β-hafnium molybdate, W on the Mo site, 1 of 8 replaced
functional: AM05
remark: doubtful: it includes the strain energy of another functional's geometry
substitution energy: -0.63 eV

tungsten digermanide (WGe$_{2}$) (I4/mmm, No. 139), Mg on the Ge site, 1 of 18 replaced
functional: DFT (r2SCAN)
substitution energy: 0.01 eV

Au$_{2}$ScMgSi$_{2}$ (Amm2, No. 38), Sn on the Si site, 1 of 8 replaced
functional: DFT (PBEsol)
substitution energy: 0.62 eV

pyrite platinum diphosphide, Co on the Pt site, 1 of 8 replaced
functional: WC
remark: doubtful: it includes the strain energy of another functional's geometry
substitution energy: 0.87 eV

SnPt$_{3}$Sr$_{2}$ (R$\bar{3}$m, No. 166), La on the Sr site, 1 of 8 replaced
functional: vdW-DF2
remark: doubtful: it includes the strain energy of another functional's geometry
substitution energy: 0.04 eV

Cu$_{5}$Si$_{2}$S$_{7}$ (P1, No. 1), Ga on the Si site, 1 of 4 replaced
functional: DFT (PBEsol)
substitution energy: 0.18 eV

AlW$_{2}$TiC$_{2}$ (P6$_{3}$/mmc, No. 194), Si on the Al site, 1 of 8 replaced
functional: GAM
remark: doubtful: it includes the strain energy of another functional's geometry
substitution energy: 0.18 eV

Hg$_{4}$Mg$_{2}$Se$_{3}$Te$_{3}$ (P1, No. 1), Al on the Hg site (site 3 of 4), 1 of 12 replaced
functional: r²SCAN+SOC
remark: doubtful: it includes the strain energy of another functional's geometry
substitution energy: -0.58 eV

Al$_{5}$InN$_{3}$As$_{3}$ (Cm, No. 8), Ge on the As site (site 2 of 3), 1 of 9 replaced
functional: r²SCAN+D3(BJ)-ATM+SOC
remark: doubtful: it includes the strain energy of another functional's geometry
substitution energy: 1.85 eV

CaAsSe$_{3}$ (P1, No. 1), S on the As site (site 1 of 2), 1 of 6 replaced
functional: hybrid DFT (HSE06)
remark: doubtful: it includes the strain energy of another functional's geometry
substitution energy: 1.44 eV

Al$_{2}$Cu$_{4}$Y (I4/mmm, No. 139), Ni on the Cu site, 1 of 16 replaced
functional: DFT (PBEsol)
substitution energy: -0.30 eV

ZnMg$_{2}$O$_{3}$ (P4$_{2}$/mmc, No. 131), Cd on the Zn site, 1 of 8 replaced
functional: DFT (r2SCAN)
substitution energy: 1.07 eV